At the hybrid DFT (HSE06) level, Y2TiSnO7 (Imma) shows a calculated energy band gap of 4.62 eV.

At the r2SCAN+rVV10 level, I-42m Zr3GeO8(001) on Pmc21 ScAlN2(010) [wurtzite (10-10)] shows an ideal work of separation of 2.06 J/m2, a minimum distance across the interface d_min of 2.05 Å and an interfacial dipole shift of 2.06 eV.

According to r2SCAN+rVV10, Pm-3m ScPt(110) on P63/mmc MoSe2(0001) has a minimum distance across the interface d_min of 2.71 Å and an interfacial dipole shift of -0.709 eV.

According to r2SCAN with HSE06 band edges, the interface between Ta and BeTe(110) (remark: this method failed a lab check: a barrier's change between two contacts on one III–V crystal; this method failed a lab check: a barrier's change between two nitrides or other such compounds on Si or Ge) has a ΦBn of 1.13 eV and a ΦBp of 1.28 eV.

At the r2SCAN+rVV10 with HSE06 band edges level, a film of rhombohedral Cs2O(10-14) on cubic CsPbBr3(100) shows a hole barrier from Cs2O into CsPbBr3 of 0.417 eV and an electron barrier from CsPbBr3 into Cs2O of 1.66 eV.

At the r2SCAN+rVV10 level, a cubic GaP(110)/rhombohedral AlF3(10-14) stack shows an ideal work of separation of 0.676 J/m2, a minimum distance across the interface d_min of 2.03 Å and an interfacial dipole shift of -1.49 eV.

According to r2SCAN+rVV10 with HSE06 band edges, cubic V(110)/monoclinic AlGa3N4(010) [wurtzite (11-20)], coincidence cell 2 (remark: this method failed a lab check: a barrier's change between two metals on one substrate) has a ΦBn of 1.07 eV and a ΦBp of 2.67 eV.

At the dielectric-dependent PBE0 level, the amorphous Hf0.9Mg0.1O1.16N0.5–4H-SiC interface (remark: a learned potential made the glass) shows a calculated Eg (insulator) of 4.41 eV.

According to r2SCAN+rVV10 with HSE06 band edges, Cu(111) on LiGaO2(010) has a ΦBn of 1.73 eV.

According to r2SCAN+rVV10, a cubic InTe(100)/monoclinic Al2O3(100) stack (remark: this method failed a lab check: work of separation) has an ideal work of separation of 0.318 J/m2.

At the r2SCAN+rVV10 level, a W0.5Mo0.5Se2/SnS2 heterobilayer shows an E_bind of 14.8 meV/Å^2, a separation between the two sheets of 3.46 Å and a dipole-induced potential step at the interface of -0.0250 eV.

According to r2SCAN with HSE06 band edges, Mg3Hf on amorphous ZrO2 (remark: a learned potential made the glass; doubtful) has a ΦBp of 4.43 eV.